Simulation summary

| compound | space group | system | measured | functional | result |
|---|---|---|---|---|---|
| RbSnAs | P63mc | gap: own, wavelength: 589, thickness: 500 | - | r2SCAN with independent particles and r2SCAN's gap | ion-clamped dielectric constant within the independent-particle approximation (IPA) 9.62 |
| Hg3Ge2O5 | C2 | - | - | r2SCAN with independent particles and HSE06's gap | ion-clamped dielectric constant within the independent-particle approximation (IPA) 5.79; spread in the absorption edge across light polarizations 0.12 eV; theoretical maximum solar cell efficiency for a film 500 nm thick 9.6 %; absorption coefficient at 589 nm 0.00 per μm |
| rhombohedral rubidium germanium iodide | - | - | - | r2SCAN+rVV10 with independent particles and r2SCAN+rVV10's gap | ion-clamped dielectric constant within the independent-particle approximation (IPA) 7.61; spread in the absorption edge across light polarizations 0.25 eV |
| hexagonal strontium nickelate | P63/mmc | - | - | r2SCAN with independent particles and r2SCAN's gap | ion-clamped dielectric constant within the independent-particle approximation (IPA) 7.07; spread in the absorption edge across light polarizations 0.11 eV |
| TeBr2Cl2 | I-42m | - | - | r2SCAN+rVV10 with independent particles and HSE06's gap | ion-clamped dielectric constant within the independent-particle approximation (IPA) 4.87; Abbe number 9.8; spread in the absorption edge across light polarizations 0.04 eV; absorption coefficient at 589 nm 0.00 per μm |
| BaGaGeH | P3m1 | - | - | r2SCAN with independent particles and r2SCAN's gap | ion-clamped dielectric constant within the independent-particle approximation (IPA) 15.67; spread in the absorption edge across light polarizations 0.69 eV |
| Cd2PCl2 | P21/c | - | - | r2SCAN+rVV10 with independent particles and HSE06's gap | ion-clamped dielectric constant within the independent-particle approximation (IPA) 5.18; spread in the absorption edge across light polarizations 0.41 eV; theoretical maximum solar cell efficiency for a film 500 nm thick 3.9 %; absorption coefficient at 589 nm 0.00 per μm |
| Sr2NbN3 | Cmc21 | - | - | r2SCAN with independent particles and HSE06's gap | ion-clamped dielectric constant within the independent-particle approximation (IPA) 5.21; Abbe number 15.1; spread in the absorption edge across light polarizations 0.13 eV; theoretical maximum solar cell efficiency for a film 500 nm thick 0.7 %; absorption coefficient at 589 nm 0.00 per μm |
| AsPSe3 | P3 | - | - | r2SCAN+rVV10 with independent particles and HSE06's gap | ion-clamped dielectric constant within the independent-particle approximation (IPA) 16.79; spread in the absorption edge across light polarizations 0.04 eV; absorption coefficient at 589 nm 32.07 per μm |
| m-gallium telluride | - | gap: HSE06, wavelength: 589, thickness: 500 | electronic permittivity = 6.2 | r2SCAN+rVV10 with independent particles and HSE06's gap | ion-clamped dielectric constant within the independent-particle approximation (IPA) 8.94 |
| MgSn4O2(BO3)2 | P-4 | - | - | r2SCAN with independent particles and HSE06's gap | ion-clamped dielectric constant within the independent-particle approximation (IPA) 4.08; Abbe number 10.4; spread in the absorption edge across light polarizations 0.29 eV; theoretical maximum solar cell efficiency for a film 500 nm thick 2.3 %; absorption coefficient at 589 nm 0.00 per μm |
| Hg3TiMoO2F8 | P21 | - | - | r2SCAN with independent particles and HSE06's gap | ion-clamped dielectric constant within the independent-particle approximation (IPA) 4.00; Abbe number 8.3; spread in the absorption edge across light polarizations 0.12 eV; absorption coefficient at 589 nm 0.00 per μm |